Simulation summary

| compound | symmetry | theory | remark | highest phonon wavenumber at q = 0 (without LO–TO splitting) [1/cm] |
|---|---|---|---|---|
| FePtCu2 | I-4m2 | MACE-MPA-0 (machine-learned potential) | without LO-TO splitting | 217 |
| Sr2PtH4 | I4/mmm | SevenNet-l3i5+D3(BJ) (machine-learned potential) | without LO-TO splitting | 1981 |
| LaCu2BiS4 | P2/m | MACE-MPA-0 (machine-learned potential) | without LO-TO splitting | 286 |
| Au4AgGa | Cmmm | MACE-MPA-0 (machine-learned potential) | without LO-TO splitting | 142 |
| NiAg3 | P4/nmm | PET-OMat-S (machine-learned potential) | without LO-TO splitting | 236 |
| Ca2MgAu2 | Immm | PBEsol | without LO-TO splitting | 254 |
| SrAu4Bi4 | I4/m | PET-OMat-S (machine-learned potential) | without LO-TO splitting | 135 |
| ScAu | Pm-3m | PET-OMAD-S (machine-learned potential) | without LO-TO splitting | 150 |
| Nb6MnTl | Pm-3 | HSE06 | without LO-TO splitting | 280 |
| BaPbTi2O6 | Pmm2 | PBEsol | without LO-TO splitting | 765 |
| RbCN | Pmmn | HSE06 | without LO-TO splitting | 2178 |
| CaCdMn8As4 | P2/m | MACE-MPA-0 (machine-learned potential) | doubtful: it relaxed to a cell whose proportions differ from the given one's by over 8%; without LO-TO splitting | 261 |